At the ωB97X-D3(BJ) level, gaseous SbMe2(NHtBu) (name: (tert-butylamido)dimethylantimony) shows a shortest distance from the central antimony atom to a ligand carbon atom of 2.133 angstrom, a longest Sb–C distance from the central atom to a ligand of 2.146 angstrom, a d(Sb–N) of 2.030 angstrom, a ∠C–Sb–C of 94 °, a smallest angle subtended at antimony by its carbon and nitrogen neighbours of 93 ° and a largest angle subtended at Sb by C and N of 99 °.